First-principles data

* NbMoO4 (I-4m2): DFT-PBE density of electronic states g(E) within roughly 0.2 eV on either side of the Fermi level 0.294 states/eV per atom, spin polarisation of the electronic states near the Fermi level 53.91 %, largest on-site spin moment 2.047 μB
* FeCl3 (Pm-3m), at 6 GPa: DFT-PBEsol magnetic moment 0.00 μB/atom